formula; symmetry; case; theory; remark; formation energy E_f [eV]
In3Ga2As2Sb3; Imm2, orthorhombic; neutral vacancy on the Ga sublattice (VGa) (site 1 of 2), vs. pure elements, 30 atoms/cell; GGA-PBEsol; -; 2.34
Sn2Ge3SiN8; R3m, rhombohedral; neutral H interstitial (H_i), vs. pure elements, 28 atoms/cell; PET-OMat-S+D3(BJ) (machine-learned potential); -; 0.32
Sr2Au4AgSn3; P-4m2, tetragonal; neutral Au antisite on the Sn site (AuSn) (4-fold site), vs. pure elements, 30 atoms/cell; r²SCAN; -; 0.66
CsKZnSn; P21/m; neutral Sn-on-Zn antisite, 32-atom cell, from the pure elements; GGA-PBEsol; -; 0.13
Y8GaAl2; P-1, triclinic; neutral Ga interstitial (Ga_i), vs. pure elements, 33 atoms/cell; HSE; doubtful: it includes the strain energy of another functional's geometry; -0.68
SrMg4Zn; Pmma, orthorhombic; neutral Sr antisite on the Mg site (SrMg) (next to 8 Mg, 2 Sr and 2 Zn), vs. pure elements, 24 atoms/cell; SCAN; doubtful: it includes the strain energy of another functional's geometry; 0.71
Ba4GeTeI2; P2/m, monoclinic; neutral Ge antisite on the Te site (GeTe), vs. pure elements, 32 atoms/cell; PET-OMat-S (machine-learned potential); -; 3.14
CoIn2O4; Fd-3m, cubic; neutral vacancy on the In sublattice (VIn), vs. pure elements, 28 atoms/cell; r²SCAN+rVV10; doubtful: it includes the strain energy of another functional's geometry; 4.91
Sr4CaTe5; I4/mmm, tetragonal; neutral Te interstitial (Te_i), vs. pure elements, 30 atoms/cell; r²SCAN+D3(BJ)-ATM; doubtful: it includes the strain energy of another functional's geometry; 1.85
Ca4PdAu2Ag; R-3m, rhombohedral; neutral vacancy on the Au sublattice (VAu), vs. pure elements, 32 atoms/cell; HSE; doubtful: it includes the strain energy of another functional's geometry; 1.48
HfTaNi6; P-6m2, hexagonal; neutral vacancy on the Ni sublattice (VNi) (site 2 of 2), vs. pure elements, 24 atoms/cell; r²SCAN-L; doubtful: it includes the strain energy of another functional's geometry; 1.68
Sc8P3Te3S; R-3m; neutral Sc vacancy (5-fold site), 30-atom cell, from the pure elements; r²SCAN; -; 2.15